Simulation summary

In14AlSb3As12 (316) surface (I-4) | r2SCAN | surface energy 0.55 J/m²
CuGaW2O8 (P2/c) | a search for surface states (r2SCAN) | computed part of the energy gap Eg taken up by surface states 0.00 eV | computed intrusion of filled surface bands into the bulk gap 0.00 eV | computed intrusion of empty surface bands into the bulk gap 0.00 eV